C11H19NO5 (P21) / r2SCAN+rVV10 / nearest neighbours (H–O) 1.00 Å / nearest neighbours (C–H) 1.09 Å / nearest neighbours (C–O) 1.22 Å / nearest neighbours (C–N) 1.34 Å
strontium aluminate (Pnma) / r2SCAN meta-GGA / electron density of states mass 0.96 m_e / effective density of conduction states at 300 K 2.3e+19 per cm³ / distance to the next conduction band 0.21 eV / hole mass 1.8 m_e / hole density of states mass 2.1 m_e / effective density of valence states at 300 K 7.4e+19 per cm³
Tb3CuSnSe7 (P63) / r2SCAN meta-GGA / mean Bader charge (Tb) 1.91 e / mean Bader charge (Cu) 0.28 e / mean Bader charge (Sn) 1.29 e / mean Bader charge (Se) -1.04 e
Sc3WC3 (Cmcm) / r2SCAN meta-GGA / states at Fermi level with spin-orbit coupling 0.54 per eV per atom / cohesive energy with spin-orbit coupling 6.60 eV/atom
ScMgZr2 (Pmm2) / r2SCAN meta-GGA / field gradient Vzz (Sc) -1.25 ×10²¹ V/m² / field gradient's asymmetry (Sc) 0.86 / quadrupole coupling size (Sc) 6.65 MHz / highest NQR line (Sc) 1.31 MHz / field gradient Vzz (Mg) 1.59 ×10²¹ V/m² / field gradient's asymmetry (Mg) 0.45
ScNi12 (I4/mmm) / r2SCAN meta-GGA / volume 11 Å³ per atom
Bi7Sb5 (Cm) / HSE06 hybrid DFT / computed band gap 0.0 eV
Zr3Se2 (I4/mmm) / r2SCAN+rVV10 / permittivity at 633 nm (ε1) 5.5 / permittivity at 633 nm (ε2) 10
LuNi2 Laves phase / r2SCAN meta-GGA / permittivity at 633 nm (ε1) -4.6 / permittivity at 633 nm (ε2) 26
ScHfZn2 (P4/mmm) / r2SCAN meta-GGA / mean Bader charge (Sc) 1.42 e / mean Bader charge (Hf) 1.07 e / mean Bader charge (Zn) -1.25 e
Na2AgNiBr6 (P1) / r2SCAN+U+rVV10 / mean Bader charge (Na) 0.87 e / mean Bader charge (Ag) 0.66 e / mean Bader charge (Ni) 1.01 e / mean Bader charge (Br) -0.57 e
KRhNpS3 (Cmcm) / r2SCAN meta-GGA / volume 24 Å³ per atom
CoPaI6 (P-31m) / r2SCAN+U+rVV10 / electron mass (along c) 5.0 m_e
Ta2V2Mo3 (C2/m) / r2SCAN meta-GGA / electrons per atom (filled shells, Ta 5d) 4.0 / band centre from the Fermi level (filled shells, Ta 5d) -2.08 eV / electrons per atom (filled shells, V 3d) 3.9 / band centre from the Fermi level (filled shells, V 3d) -1.37 eV / electrons per atom (filled shells, Mo 4d) 5.3 / band centre from the Fermi level (filled shells, Mo 4d) -2.19 eV
Ba2Sr6Ca3 (R-3m) / r2SCAN meta-GGA / field gradient Vzz (Ba) -4.14 ×10²¹ V/m² / field gradient's asymmetry (Ba) 0.00 / quadrupole coupling size (Ba) 23.6 MHz / highest NQR line (Ba) 11.8 MHz
SrAg2InAl (Imm2) / r2SCAN meta-GGA / width of hyperbolic range 0.00 eV / mean interband ε2 from 800 to 2500 nm 29
yttrium sulfide (C2/m) / r2SCAN+SOC / valence split off energy 0.11 eV / valence spin splitting 0.00 meV / valence spin splitting coefficient α 0.00 eV Å / conduction spin splitting 0.00 meV / conduction spin splitting coefficient α 0.00 eV Å
Sc3Ag2Al2 (Cmmm) / r2SCAN meta-GGA / elastic constant (C11) 142 GPa / elastic constant (C12) 68.4 GPa / elastic constant (C13) 63.0 GPa / elastic constant (C22) 120 GPa / elastic constant (C23) 49.2 GPa / elastic constant (C33) 115 GPa
MnSbO4 (I41md) / r2SCAN+U / permittivity at 633 nm (ε1) 4.5 / permittivity at 633 nm (ε2) 1.4
Ta6NbAl (Cmmm) / r2SCAN meta-GGA / reflectance (450 nm) 49 % / reflectance (550 nm) 58 % / reflectance (633 nm) 63 % / reflectance (650 nm) 64 %
Sr7H12Br2 (P-6) / r2SCAN meta-GGA / bulk modulus 39 GPa
Sr3S2I2 (C2/m) / r2SCAN+rVV10 shifted to the HSE06 gap / refractive index at long wavelengths 1.96 / electronic permittivity 3.83 / refractive index at 589 nm 2.02 / birefringence at long wavelengths 0.011 / birefringence at 589 nm 0.012 / Abbe number 22
TiVB4 (Immm) / r2SCAN meta-GGA / electrons per atom (filled shells, Ti 3d) 2.9 / band centre from the Fermi level (filled shells, Ti 3d) -3.72 eV / electrons per atom (filled shells, V 3d) 3.9 / band centre from the Fermi level (filled shells, V 3d) -3.17 eV / electrons per atom (filled shells, B 2p) 2.6 / band centre from the Fermi level (filled shells, B 2p) -5.83 eV
Bi6Ti3RuO18 (P1), Ru-99 Moessbauer spectrometry / r2SCAN meta-GGA / isomer shift against Ru metal (Ru) 0.23 mm/s / quadrupole coupling (Ru) 0.27 mm/s / field gradient Vzz (Ru) 3.43 ×10²¹ V/m² / field gradient's asymmetry (Ru) 0.64
MgCr4S8 (F-43m) / r2SCAN meta-GGA / absorption of a small sphere in water (400 to 700 nm) 8.6 μm²/μm³ / absorption of a small sphere in water (700 to 1350 nm) 6.8 μm²/μm³
Nb3Rh2Ir (P4/mmm) / r2SCAN meta-GGA / unscreened plasma energy of free electrons 7.32 eV / least unscreened plasma energy over polarisations 6.96 eV / lowest plasmon 12.37 eV / sunlight absorbed by an opaque piece 34 % / daylight through a 10 nm film 12 % / width of hyperbolic range 0.00 eV
Tb2Mn3Cu9P7 (P-6) / r2SCAN meta-GGA / states at the Fermi level per eV per atom of its element (Tb 5d) 0.13 / states at the Fermi level per eV per atom of its element (Mn 3d) 0.12 / states at the Fermi level per eV per atom of its element (Cu 3d) 0.033 / states at the Fermi level per eV per atom of its element (P 3p) 0.088
Pd6CuZn2 (P42/mnm) / r2SCAN meta-GGA / unscreened plasma energy of free electrons 4.21 eV / least unscreened plasma energy over polarisations 3.07 eV / plasmonic quality −ε1/ε2 at 633 nm 0.39 / sunlight absorbed by an opaque piece 35 % / daylight through a 10 nm film 25 % / width of hyperbolic range 0.00 eV
VMnFe6 (Pm-3) / r2SCAN meta-GGA / wavelength (dip in reflectance) 400 nm / reflectance (dip in reflectance) 53 %
CaLaAgSi3 (Fmmm) / r2SCAN meta-GGA / resistivity times mean free path along worst axis 40.5 ×10⁻¹⁶ Ω m²
IrNb3Te6 (P6322) / r2SCAN meta-GGA / absorption of a small sphere in water (400 to 700 nm) 11 μm²/μm³ / absorption of a small sphere in water (700 to 1350 nm) 4.4 μm²/μm³
Mg6Ag5In (Immm) / r2SCAN meta-GGA / states at the Fermi level 0.25 per eV per atom